First-principles data

GGA-PBEsol gives ordered In₀.₅Ga₀.₅N in Cm (under uniaxial strain of -3% in the [001] direction) an electron effective mass of 0.08 mₑ.
RPBE predicts that bismuth scandium aluminum oxide (Bi₂ScAlO₆) in P4/mmm has a computed minimum vertical band gap of 1.108 eV.